Calculated properties

We ran HSE06 on a (001)-oriented In<sub>4</sub>SnTe<sub>5</sub> surface [No. 139] (15.5 Å thick) and found that its density of electronic states g(E) within roughly 0.2 eV on either side of the Fermi level is 0.366 states/eV per atom.
We ran HSE06 on the (001) surface plane of BaMoO<sub>4</sub> (barium molybdate) [No. 11] (7.5 Å thick) and found that its avg. NN distance r<sub>NN</sub> is 1.881 Å, its slab thickness between the outermost nuclei is 5.256 Å and its separation of the closest pair of atoms is 1.748 Å.
We ran PBEsol on Ba<sub>2</sub>GeO<sub>4</sub> (barium orthogermanate) [No. 40] and found that its cell volume per atom is 18 Å3/atom.
When a sheet of In2SeS [Imm2] (2 layers) is calculated with HISS, the calculated minimum direct band gap is 2.418 eV and the hole effective mass m<sub>h</sub>* harmonically averaged over directions is 4.891 m_e.
We ran PET-OMAD-S (machine-learned potential) on PtV<sub>11</sub> [No. 71] and found that its bulk modulus B is 185 GPa.
When a neutral Ga-on-P antisite (site 3 of 6) in In2Ga2P3As [Pm] (32-atom cell) is calculated with HSE06 (remark: doubtful), the total magnetization of the cell is 0.500 μ_B and the maximum site-projected spin moment is 0.079 μ_B.
We ran HSE06 on La<sub>3</sub>RuSn [No. 11] (remark: doubtful: it includes the strain energy of another functional's geometry) and found that its E<sub>f</sub> is -0.6 eV/atom.
When C substituting for N in W2NCl8 [P-1] (1 in 4) is calculated with rVV10, the density of electronic states g(E) within roughly 0.4 eV on either side of the Fermi level is 0.538 states/eV per atom.
We ran PET-OMAD-S (machine-learned potential) on BaCrO<sub>4</sub> (barium chromate) [No. 141] (remark: without LO-TO splitting) and found that its highest Γ-point phonon frequency is 897 cm-1.
When a (010)-oriented Mo<sub>4</sub>TaW<sub>3</sub> surface [No. 71] (8.9 Å thick) is calculated with HISS, the workfunction is 4.9 eV.
We ran r²SCAN on a (100)-oriented Al<sub>2</sub>AsP surface [No. 29] (3.4 Å thick) and found that its VBM depth below vacuum is 5.9 eV.
We ran PBEsol on a substitutional Mn impurity at the Al site (next to 8 Al and 4 Ti) in Al<sub>2</sub>Ti [No. 141] (1 out of 16) and found that its density of electronic states g(E) within roughly 0.4 eV on either side of the Fermi level is 0.543 states/eV per atom, its spin polarization ratio near the Fermi energy is -3.15 %, its total magnetization of the cell is 2.06 μ_B and its maximum site-projected spin moment is 2.293 μ_B.